According to r²SCAN, trigonal Bi6 Mg7 Pr2 (P3m1) has a density of 6.32 g/cm³ and a states at Fermi level of 0.354 per eV per atom.
At the r²SCAN level, Ra2LaPaO6 (Fm-3m) shows a density of 8.09 g/cm³, an energy above competing phases of -47 meV/atom and a cohesive energy of 6.51 eV/atom.
According to r2SCAN+rVV10, hexagonal Nb1 S2 Sn1 (P63/mmc) has a calculated band gap of 0.00 eV.
According to r2SCAN+rVV10, hexagonal Bi1 I6 La1 (P-6) has a net magnetic moment of 0.00 μB/atom.
According to r2SCAN+rVV10, Li2PtI6 (P-31m) has a volume of 30.7 Å³/atom.
According to r²SCAN, spinel CdAl2Se4 has a bulk modulus of 71 GPa. In experiments on CdAl2Se4 (tetragonal, chalcopyrite type, I-4), the bulk modulus is 52.1 GPa (80 K, Birch-Murnaghan fit).
According to r²SCAN, AgBa2F6 (I4/mmm) (remark: the magnetic order is undecided) has a largest atomic moment of 0.56 μB, a magnetisation of 0.08 T, a size of the spin polarisation at Fermi level of 98 % and a lead of parallel spins over the best other order of 0.0 meV per magnetic atom.
At the r²SCAN level, TiWCo2Si2 (I-42d) (no spin) shows a formation energy of -0.53 eV/atom.
At the PBE level, cubic Al1 Lu1 Pd2 (Fm-3m) shows a volume of 17.6 Å³/atom.
At the r2SCAN+rVV10 level, rhombohedral As2 K4 Na1 (R-3m) shows a volume of 32.9 Å³/atom.
According to r²SCAN, orthorhombic Cr1 Li3 N3 (C2221) has a volume of 9.9 Å³/atom.
According to PBE, AgInI4 (R3) has a density of 3.58 g/cm³, an energy above competing phases of -27 meV/atom and a cohesive energy of 2.14 eV/atom.
According to PBE, Li3Be2B4 (C2/m) has a net magnetic moment of 0.00 μB/atom.
According to r2SCAN+rVV10, cubic Cl6 K1 Os1 (F-43m) has a formation energy of -1.12 eV/atom.
According to r²SCAN, rhombohedral Te2 Tl1 Y1 (R-3m) has a volume of 35.0 Å³/atom.
At the r2SCAN+U level, triclinic Cl2 Fe1 O1 (P1) shows a formation energy of -1.07 eV/atom.
At the PBE level, rhombohedral B2 Mn1 O6 V1 (R-3) shows a net magnetic moment of 0.60 μB/atom.
At the r²SCAN level, CuGaSnS4 (I-4) shows a bulk modulus of 45 GPa.
According to r²SCAN, Pa(BH4)4 (I-42m) (remark: the magnetic order is undecided) has a largest atomic moment of 0.81 μB, a magnetisation of 0.08 T and a size of the spin polarisation at Fermi level of 100 %.
According to r²SCAN, hexagonal Al3 Ba2 Ca1 Si3 (P-6m2) has a density of 3.43 g/cm³, an energy above competing phases of 1 meV/atom, a cohesive energy of 3.90 eV/atom and a states at Fermi level of 0.40 per eV per atom.
According to optB86b-vdW, hexagonal Cu1 K1 Se1 (P63/mmc) has a density of 4.19 g/cm³.
According to PBEsol, harmonic, monoclinic Cl1 Lu3 O4 (Cm) has a lowest optical phonon at Γ (negative if imaginary) by PBEsol of 91 cm⁻¹, a highest phonon at Γ without the LO shift by PBEsol of 563 cm⁻¹, a lowest phonon among the waves that double the cell (negative if imaginary) by PBEsol of 44 cm⁻¹, a most imaginary phonon (negative, or 0 if there is none) by PBEsol of 0 cm⁻¹, a top of the phonon spectrum by PBEsol of 618 cm⁻¹ and a mean phonon frequency by PBEsol of 284 cm⁻¹.
According to an optimally tuned hybrid with spin-orbit coupling, orthorhombic Cs2 Hg3 Te4 (Ibam) has a calculated band gap of 2.09 eV.
According to PBE, monoclinic Br6 Cr1 Cs2 K1 (P21/c) has a net magnetic moment of 0.00 μB/atom.